First-principles data

Within mBEEF, the neutral Vac_In defect (5-fold site) in AlIn5As3Sb3 [Amm2, orthorhombic] (24 atoms per supercell, pure elements as reference) (remark: doubtful: it includes the strain energy of another functional's geometry) is found to have an E_form of 0.45 eV.
The neutral Vac_Cs defect in Cs2TeO2F4 [C2/m, monoclinic] (36 atoms per supercell, pure elements as reference) was studied in DFT (PBEsol), where its E_form equals 5.44 eV.
Within SCAN+rVV10, the neutral In_Ru defect (next to 4 In, 6 Ru and 4 Zr) in InRu3Zr2 [P4/mmm, tetragonal] (24 atoms per supercell, pure elements as reference) (remark: doubtful: it includes the strain energy of another functional's geometry) is found to have an E_form of 1.25 eV.
Within r2SCAN+D4, the neutral Al_As defect (site 5 of 5) in Al5GaPAs5 [Pmm2, orthorhombic] (24 atoms per supercell, pure elements as reference) is found to have an E_form of 4.12 eV.
The neutral Vac_Fe defect in AuPd3Fe [C2/c, monoclinic] (30 atoms per supercell, pure elements as reference) was studied in PET-OMat-S (machine-learned potential), where its E_form equals 1.23 eV.
The neutral S_i defect in SnTiS4 [P3m1, trigonal] (36 atoms per supercell, pure elements as reference) was studied in rev-vdW-DF2, where its E_form equals 0.56 eV.
Within SevenNet-l3i5 (machine-learned potential), the neutral Vac_O defect (site 2 of 2) in BiYMg2O6 [R3, rhombohedral] (40 atoms per supercell, pure elements as reference) is found to have an E_form of 2.66 eV.
Within PET-OMat-S (machine-learned potential), the neutral Al_Ta defect in Al4TaHf [F-43m, cubic] (24 atoms per supercell, pure elements as reference) is found to have an E_form of 1.50 eV.
The neutral Mo_Ta defect (site 2 of 3) in MoTa3S7Se [R3m, rhombohedral] (36 atoms per supercell, pure elements as reference) was studied in HSE06+D3(BJ) (remark: doubtful: it includes the strain energy of another functional's geometry), where its E_form equals 0.95 eV.
Within r2SCAN meta-GGA, a neutral Li interstitial in Sr2ScRuO6 [R-3] (30-atom cell, from the pure elements) (remark: not the ground state) is found to have an E_form of -0.32 eV.
Within DFT-LDA, the neutral Vac_N defect in TiYNO2 [I2_12_12_1, orthorhombic] (40 atoms per supercell, pure elements as reference) (remark: doubtful: it includes the strain energy of another functional's geometry) is found to have an E_form of 3.43 eV.
Within PET-OMat-S (machine-learned potential), a neutral In vacancy (site 2 of 4) in In4N3As [P3m1] (32-atom cell, from the pure elements) is found to have an E_form of 3.31 eV.
Within r2SCAN meta-GGA, the neutral Vac_Ca defect (12-fold site) in Al2Ga4Ca3 [C2/m, monoclinic] (27 atoms per supercell, pure elements as reference) is found to have an E_form of 2.72 eV.
Within HSE06 hybrid DFT, a neutral H interstitial in MgCd6ZnSe8 [I-4m2] (32-atom cell, from the pure elements) (remark: doubtful: it includes the strain energy of another functional's geometry) is found to have an E_form of 2.23 eV.
A neutral O interstitial in SnS [P21/m] (32-atom cell, Sn-rich) was studied in rVV10, where its E_form equals -0.87 eV.
Within HSE06 hybrid DFT, a neutral Sr vacancy in Sr3MgP [Pm-3m] (40-atom cell, from the pure elements) (remark: doubtful: it includes the strain energy of another functional's geometry) is found to have an E_form of 2.19 eV.
Within PET-MAD-S 1.6 (machine-learned potential), the neutral Vac_Ge defect (12-fold site) in LaGe3 [R-3m, rhombohedral] (48-atom simulation cell, Ge-rich chemical potentials) is found to have an E_form of -0.09 eV.
The neutral As_i defect in Al2In5PAs6 [Imm2, orthorhombic] (28 atoms per supercell, pure elements as reference) was studied in r2SCAN meta-GGA, where its E_form equals 3.06 eV.
Within r2SCAN+D3(BJ), the neutral Vac_Te defect in Sc5Ge2Te2 [Cmce, orthorhombic] (36 atoms per supercell, pure elements as reference) is found to have an E_form of 4.40 eV.
Within DFT (PBEsol), the neutral Vac_O defect (site 3 of 8) in Ti3SiO8 [Pm, monoclinic] (24 atoms per supercell, pure elements as reference) is found to have an E_form of 5.67 eV.
The neutral Vac_Ta defect (site 2 of 2) in Nb3Ta2HfC6 [P3m1, trigonal] (48 atoms per supercell, pure elements as reference) was studied in TM (remark: doubtful: it includes the strain energy of another functional's geometry), where its E_form equals 5.09 eV.
Within DFT (PBEsol), a neutral In vacancy (site 2 of 5) in MgIn12Sn3 [P4/mmm] (32-atom cell, from the pure elements) is found to have an E_form of 0.52 eV.
A neutral Zn vacancy (next to 8 Ti and 6 Zn) in HfTi2Zn3 [P4/mmm] (24-atom cell, from the pure elements) was studied in GAM, where its E_form equals 2.68 eV.
The neutral Sc_Pd defect (10-fold site) in Pd5ScSb [P4/mmm, tetragonal] (28 atoms per supercell, pure elements as reference) was studied in AM05 (remark: doubtful: it includes the strain energy of another functional's geometry), where its E_form equals 0.30 eV.